First-principles data

transition-state theory on r²SCAN+rVV10 predicts that the reaction SiH3Cl(g) → SiH3* + Cl* (dissociative adsorption) at the two atoms of one dimer (bare Ge and bare Ge) on H-terminated Si(001)-(2×1) except at the reaction site (2.36 nm² supercell) (remark: this method missed its lab check on barriers) has a log10 of the rate of crossing the barrier in s⁻¹ (from the gas at 1 Torr, per free site, 400 °C) of 1.8, a log10 of the rate of crossing the barrier in s⁻¹ (from the gas at 1 Torr, per free site, 600 °C) of 1.9, a log10 of the rate of crossing the barrier in s⁻¹ (from the gas at 1 Torr, per free site, 800 °C) of 2.0, a log10 of the rate of crossing the barrier in s⁻¹ (from the gas at 1 Torr, per free site, 1000 °C) of 2.1, a log10 of the rate constant of crossing the barrier in s⁻¹ (from the adsorbed state, 400 °C) of 9.2 and a log10 of the rate constant of crossing the barrier in s⁻¹ (from the adsorbed state, 600 °C) of 9.8.
ωB97X-D3(BJ) predicts that the post-reactive complex for RhCl(PF3)2 + AlH3 → RhH(PF3)2 + AlH2Cl (ligand exchange, gas phase) (spin multiplicity 1) has a Al-Cl distance (bond that the reaction forms) of 2.10 Å and a Al-Cl Mayer bond order (bond that the reaction forms) of 1.16.
rev-vdW-DF2 gives Mo(HCl)NCl4 adsorbed on Mo/N-terminated β-Mo2N(001) a shortest bond from adsorbate Mo to surface Mo of 2.67 Å, a shortest bond from adsorbate Cl to surface Mo of 2.44 Å, a shortest bond from adsorbate N to surface Mo of 2.11 Å, a longest Mo-Cl bond length within the adsorbate of 2.73 Å, a Cl-H bond length within the adsorbate of 1.30 Å and a Mo-N bond length within the adsorbate of 2.01 Å.
r²SCAN+rVV10 predicts that initially bare AlN(10-10), after adsorbing 3.2 HBr per nm² (0.93 nm² cell) has a mean Bader charge (added Br bonded to 1 Al) of -0.81 e and a mean Br-Al bond length (added Br bonded to 1 Al) of 2.318 Å.
transition-state theory on ωB97M-V//r²SCAN+rVV10 predicts that the reaction H* + H* → H2(g) (recombinative desorption) at the two atoms of one dimer (Si-H and C-H) on Si(001)-(2×1)-H surface (2.36 nm² supercell) (remark: r2SCAN+rVV10 missed its lab check on barriers) has a log10 of the rate constant of crossing the barrier in s⁻¹ (400 °C) of -10.3, a log10 of the rate constant of crossing the barrier in s⁻¹ (600 °C) of -4.8, a log10 of the rate constant of crossing the barrier in s⁻¹ (800 °C) of -1.3 and a log10 of the rate constant of crossing the barrier in s⁻¹ (1000 °C) of 1.0.
B2GP-PLYP-D3(BJ)//ωB97X-D3(BJ) predicts that the gas-phase dissociative electron attachment e⁻ + Mn(MeCp)(CO)3 → Mn(CO)3⁻ + MeCp (remark: not checked against measurements; the double hybrid and the other functionals disagree; a ground state's spin is unsure) has a thermochemical threshold energy at 0 K of 5.80 eV.
BEEF-vdW on rev-vdW-DF2 geometries gives an ordered monolayer of the thiol C4H10S (R-SH → RS* + H*, R = butyl, H* on a surface anion) on clean monoclinic HfO2(-111) (4.58 molecules per square nanometre, with 2 in the computational cell) (remark: not checked against measurements; protons moved, so the layer isn't quite the equation's product) a reaction energy per molecule (from the uncoated surface and the gas, negative if favourable) of -0.93 eV.
r²SCAN+rVV10 on rev-vdW-DF2 geometries gives an ordered monolayer of the phosphonic acid C4H11O3P (R-PO(OH)2 → RPO3H* + ½ H2, R = butyl) on bare Cu(111) (3.64 molecules per nm², 1 per cell) (remark: this kind of calculation missed its lab check; such changes were mostly too negative) a change in work function on coating of -1.07 eV.
transition-state theory on ωB97M-V//r²SCAN+rVV10 gives the reaction OH* + CF3COOH → O2CCF3* + H2O (surface group's replacement) on hydroxylated rutile SnO2(110) with 4.7 terminal OH and 4.7 bridging OH per nm² (1.29 nm² supercell) (remark: not checked against measurements; sensitive to the slab's thickness) a log10 of the rate constant of crossing the barrier in s⁻¹ (from the adsorbed state, 300 °C) of 4.0 and a log10 of the rate constant of crossing the barrier in s⁻¹ (from the adsorbed state, 400 °C) of 5.2.
HSE06 on r²SCAN geometries predicts that an O atom (bonded to 1 In and 2 Ga; to 1 In, 1 Ga and 1 Zn without the defect; 2.71 Å from the defect) at interstitial H (charge -1; as H on metal; nearest metals Zn at 1.7 Å, In at 1.9 Å, Zn at 2.6 Å, Zn at 3.4 Å and Ga at 3.4 Å) in a-InGaZnO4 (remark: such values missed their lab check; a learned potential made the glass; usually not the lowest form at this charge) has a quadrupole coupling C_Q of ¹⁷O of 4.02 MHz.
r2SCAN meta-GGA predicts that an O atom (bonded to 2 Ga and 1 Zn at 1.84 to 1.97 Å) in amorphous In-Ga-Zn oxide (In:Ga:Zn = 2:2:1) (defect-free, quenched sample 2) (remark: such values missed their lab check; a learned potential made the glass) has a quadrupole coupling C_Q of ¹⁷O of 5.50 MHz and a field-gradient asymmetry η of 0.51.
DFT (PBEsol) gives antipolar orthorhombic (Pbca) HfO2 with Ba on 3.12% of the cation sites and compensating vacancies on 1.56% of the O sites (clamped to the polar phase's (111) plane at -2% biaxial strain, in its own lowest orientation, one quasi-random Hf31BaO63 cell) (remark: not checked against measurements) a shortest edge of the pseudocubic cell of 4.967 Å, a middle edge of the pseudocubic cell of 5.046 Å and a longest edge of the pseudocubic cell of 5.202 Å.
r²SCAN-D4//PBE0-D3(BJ) predicts that the gas-phase reaction MoO2Et2 → MoO2HEt + C2H4 (remark: not checked against measurements) has a reaction enthalpy at 298 K of 131.8 kJ/mol.
harmonic transition-state theory on rev-vdW-DF2 gives the reaction HCl* → Cl* + H* on Mo/Si-terminated tetragonal MoSi2(110) (remark: this method missed its lab check on barriers; the saddle is mainly another motion than the bond's breaking) a log10 of the forward rate constant in s⁻¹ (200 °C) of 12.9, a log10 of the forward rate constant in s⁻¹ (300 °C) of 12.9, a log10 of the forward rate constant in s⁻¹ (400 °C) of 12.9, a log10 of the backward rate constant in s⁻¹ (300 °C, per site at unit coverages) of 2.5 and a log10 of the reaction probability per collision from the gas (300 °C) of 0.0.
PBE0-D3(BJ) gives the gas-phase reaction CH3N(CH3)CH2CHNCH3 → HN(CH3)2 + CH2CHNCH2 (remark: not checked against measurements) a reaction enthalpy at 298 K of 91.0 kJ/mol and a reaction entropy at 298 K and 1 bar of 170 J/(mol K).
ωB97M-V//ωB97X-D3(BJ) predicts that AsOCl⁺ → O⁺ + AsCl in the gas phase (remark: not checked against measurements) has a dissociation energy at 0 K of 8.25 eV.